Formula & Symmetry & Functional & Remark & Formation enthalpy [eV atom⁻¹] \\
\hline
Al5AsSb4 & Imm2 & r2SCAN meta-GGA & - & -0.31 \\
Na$_3$CrMo$_2$O$_6$ & C2/m & DFT (PBEsol) & not the ground state & -1.73 \\
LiSc$_2$NbO$_6$ & R3 & r2SCAN+rVV10 & doubtful: it includes the strain energy of another functional's geometry & -3.38 \\
Ba$_3$SnO & Imma & PBEsol+D3(BJ) & doubtful: it includes the strain energy of another functional's geometry & -1.53 \\
ZnPd$_2$In & P4/mmm & DFT (PBEsol) & - & -0.51 \\
InAl$_3$N$_3$P & P3m1 & DFT-LDA & - & -0.86 \\
BaCl$_4$ & P-1 & WC & doubtful: it includes the strain energy of another functional's geometry & -1.57 \\
In$_4$PAs$_2$Sb & I-4 & optB88-vdW & doubtful: it includes the strain energy of another functional's geometry & -0.16 \\
ScPd$_2$ & Fddd & HSE06 hybrid DFT & doubtful: it includes the strain energy of another functional's geometry & -1.03 \\
Ti3Pt3SnSi2 & Imm2 & AM05 & doubtful: it includes the strain energy of another functional's geometry & -0.91 \\
Cd3Hg3S4Se2 & P3m1 & DFT (PBEsol) & - & -0.41 \\
SrCuGa$_3$ & I4mm & rSCAN & doubtful: the cell isn't fully relaxed & -0.42 \\